Within rigid-ion Morse (force field), Ba2ZrSnO6 (space group P4/mmm) (+1% equibiaxial strain in (001), other strain components zero) is found to have an energy relative to the unstrained cell of 3.589 meV/atom and a mean in-plane stress, positive in tension of 3.862 GPa.
AgAu2N (space group P4/mmm) (+1% equibiaxial strain in (001), other strain components zero) was studied in DFT-PBEsol, where its energy relative to the unstrained cell equals 3.354 meV/atom and its mean in-plane stress, positive in tension equals 2.927 GPa.
Within DFT-PBEsol, Mg2CdZnO4 (space group P3m1) (+2% biaxial strain in the (11-20) plane) is found to have an energy relative to the unstrained cell of 5.454 meV/atom and a mean in-plane stress, positive in tension of 3.476 GPa.
Within GFN1-xTB (tight binding), Co3NiSi8 (space group Cmmm) (+2% uniaxial deformation along [100], cell otherwise fixed) is found to have an energy relative to the unstrained cell of 3.285 meV/atom and a uniaxial stress, positive in tension of 3.872 GPa.
MgCd3Hg3Te7 (space group R3m) (biaxial ε_∥ = +2%, (0001) plane) was studied in DFT-PBEsol, where its energy relative to the unstrained cell equals 5.804 meV/atom and its mean in-plane stress, positive in tension equals 1.384 GPa.
Within MACE-MPA-0 (machine-learned potential), rock-salt CsF (biaxial ε_∥ = +2%, (001) plane) is found to have an energy relative to the unstrained cell of 2.695 meV/atom and a mean in-plane stress, positive in tension of 0.729 GPa.
Within PET-OMat-S (machine-learned potential), DyCeFe2Si2 (space group P4mm) (biaxial ε_∥ = +0.5%, (001) plane) is found to have an energy relative to the unstrained cell of 0.572 meV/atom and a mean in-plane stress, positive in tension of 1.022 GPa.
AlPO4 (space group P63mc) (biaxial ε_∥ = +2.4%, (0001) plane) was studied in PBE+D4, where its energy relative to the unstrained cell equals 12.92 meV/atom and its mean in-plane stress, positive in tension equals 4.803 GPa.
Within Stillinger-Weber (force field), ordered Cd0.5Hg0.5S (space group P3m1) (+2.4% equibiaxial strain in (10-10), other strain components zero) is found to have an energy relative to the unstrained cell of 13.20 meV/atom and a mean in-plane stress, positive in tension of 3.381 GPa.
Within PET-OMat-S (machine-learned potential), a sheet of WAsBr (+0.5% biaxial strain in its plane) is found to have an energy relative to the unstrained cell of 0.406 meV/atom and a mean in-plane stress, positive in tension of 0.381 N/m.
MoSeTe (space group P-6m2) (+2% biaxial strain in the (0001) plane) was studied in rev-vdW-DF2, where its energy relative to the unstrained cell equals 9.524 meV/atom and its mean in-plane stress, positive in tension equals 3.350 GPa.
BAlSb2 (space group R3m) (biaxial ε_∥ = +0.5%, (0001) plane) was studied in vdW-DF-C09, where its energy relative to the unstrained cell equals 0.513 meV/atom and its mean in-plane stress, positive in tension equals 0.675 GPa.
Within DFT-PBEsol, antifluorite K2Se (space group Fm-3m) (+3% biaxial strain in the (001) plane, other dimensions held) is found to have an energy relative to the unstrained cell of 7.857 meV/atom and a mean in-plane stress, positive in tension of 1.105 GPa.
Within PET-MAD-S 1.6 (machine-learned potential), Cs5Sr2As3 (space group I4/mmm) (biaxial ε_∥ = -0.75%, (100) plane) is found to have an energy relative to the unstrained cell of 0.463 meV/atom and a mean in-plane stress, positive in tension of -0.246 GPa.
Within SevenNet-0+D3(BJ) (machine-learned potential), fluorite CaF2 (biaxial ε_∥ = -1%, (001) plane) is found to have an energy relative to the unstrained cell of 1.281 meV/atom and a mean in-plane stress, positive in tension of -1.496 GPa.
cubic AlN (space group F-43m) (biaxial ε_∥ = -1.6%, (001) plane) was studied in DFT-PBEsol, where its energy relative to the unstrained cell equals 4.876 meV/atom and its mean in-plane stress, positive in tension equals -4.688 GPa.
CoPdNi2 (space group C2/m) (-1% uniaxial strain along [100]) was studied in EAM (force field), where its energy relative to the unstrained cell equals 0.767 meV/atom and its uniaxial stress, positive in tension equals -2.038 GPa.
Within PET-OMAD-S (machine-learned potential), α-Si3N4 (biaxial ε_∥ = +1.5%, (0001) plane) is found to have an energy relative to the unstrained cell of 6.791 meV/atom and a mean in-plane stress, positive in tension of 6.733 GPa.
Ge2Si (space group P3m1) (+1.5% strain applied along the [11-20] axis) was studied in GFN1-xTB (tight binding), where its energy relative to the unstrained cell equals 1.616 meV/atom and its uniaxial stress, positive in tension equals 1.439 GPa.
Mn3SnC (space group Pm-3m) (+1% biaxial strain in the (001) plane) was studied in PET-OMat-S (machine-learned potential), where its energy relative to the unstrained cell equals 1.952 meV/atom and its mean in-plane stress, positive in tension equals 2.475 GPa.
Within GFN1-xTB (tight binding), ordered Ge0.2Si0.8 (space group R-3m) (+0.75% strain applied along the [1-100] axis) is found to have an energy relative to the unstrained cell of 0.464 meV/atom and a uniaxial stress, positive in tension of 0.879 GPa.
Within PET-OMAD-S (machine-learned potential), YPb2TaO6 (space group Amm2) (+3% strain applied along the [010] axis) is found to have an energy relative to the unstrained cell of 4.899 meV/atom and a uniaxial stress, positive in tension of 3.366 GPa.
KLi3GeO4 (space group P-1) (biaxial ε_∥ = -1.5%, (001) plane) was studied in DFT-r2SCAN (remark: doubtful: it includes the strain energy of another functional's geometry), where its energy relative to the unstrained cell equals 4.127 meV/atom.
Within SevenNet-0 (machine-learned potential), SnSi11 (space group C222) (-1.6% biaxial strain in the (001) plane) is found to have an energy relative to the unstrained cell of 3.232 meV/atom and a mean in-plane stress, positive in tension of -1.993 GPa.
Within PET-OMat-S (machine-learned potential), Cs2MoNaF6 (space group Fm-3m) (+2.4% biaxial strain in the (111) plane, other dimensions held) is found to have an energy relative to the unstrained cell of 4.917 meV/atom and a mean in-plane stress, positive in tension of 1.686 GPa.
Li2NiTiS4 (space group P2/m) (-2% strain applied along the [001] axis) was studied in PET-OMat-S (machine-learned potential), where its energy relative to the unstrained cell equals 1.398 meV/atom and its uniaxial stress, positive in tension equals -1.317 GPa.
ordered Mg0.4Zn0.6O (space group R3m) (-3% equibiaxial strain in (10-10), other strain components zero) was studied in rigid-ion Morse (force field), where its energy relative to the unstrained cell equals 22.27 meV/atom and its mean in-plane stress, positive in tension equals -10.73 GPa.
Mo4Cr4CN7 (space group P3m1) (-2% biaxial strain in the (0001) plane) was studied in MACE-MPA-0 (machine-learned potential), where its energy relative to the unstrained cell equals 16.37 meV/atom and its mean in-plane stress, positive in tension equals -14.44 GPa.
ordered Mg0.2Cd0.8O (space group Cm) (+2% uniaxial deformation along [010], cell otherwise fixed) was studied in HSE03 (remark: doubtful: it includes the strain energy of another functional's geometry), where its energy relative to the unstrained cell equals 0.492 meV/atom.
ZnS (space group R3m) (+4.5% shear, axes [11-20] and [0001]) was studied in PET-MAD-S 1.6 (machine-learned potential), where its energy relative to the unstrained cell equals 3.563 meV/atom and its shear stress equals 1.307 GPa.
Within PET-MAD-S 1.6 (machine-learned potential), LiNO3 (space group R-3c) (+1% uniaxial strain along [11-20]) is found to have an energy relative to the unstrained cell of 0.297 meV/atom and a uniaxial stress, positive in tension of 0.950 GPa.
Sr2PbO4 (space group Pbam) (+0.75% strain applied along the [100] axis) was studied in PET-OMat-S (machine-learned potential), where its energy relative to the unstrained cell equals 0.399 meV/atom and its uniaxial stress, positive in tension equals 1.022 GPa.